crystal  symmetry  functional  remark  energy of mixing from SrPdSi3 and SrPdGe3 in the I4mm structure [meV/atom]
Sr₂Pd₂Si₃Ge₃  C2  TPSS  doubtful: it includes the strain energy of another functional's geometry  7.193